A (010) film of Al2ZnPt3Zr3 (approximately 12 Å in thickness, {10-10}-oriented in the parent hexagonal frame, palladium in place of the outermost platinum) was studied in SCAN+rVV10, where its workfunction equals 4.0 eV.
RhCo2Pt [I-4m2] was studied in PBEsol+DMFT, where its maximum long-time d-shell magnetic moment in the paramagnetic phase equals 1.123 μB, its largest instantaneous d-shell moment m_inst equals 1.763 μB and its quasiparticle mass enhancement 1/Z equals 2.506.